DFT results

* VHf2TaO8 [#10]: SevenNet-l3i5 (machine-learned potential) lowest optical phonon at the zone centre (negative if imaginary) -93.61 cm⁻¹
* Zn3STe2 [P-3m1]: PET-OMAD-S (machine-learned potential) lowest optical phonon at the zone centre (negative if imaginary) -56.98 cm⁻¹
* In2GaAsSb2 [#44], +3.6% biaxial strain in the (010) plane, other dimensions held: r2SCAN lowest optical phonon at the zone centre (negative if imaginary) 45.70 cm⁻¹
* BiBa2NbO6 [#123]: SevenNet-l3i5 (machine-learned potential) lowest optical phonon at the zone centre (negative if imaginary) -196.7 cm⁻¹